- gaseous ReO3Cl⁺, doublet, cation of: chlorotrioxorhenium: ωB97X-D3(BJ) largest O-Re-O angle 109 degrees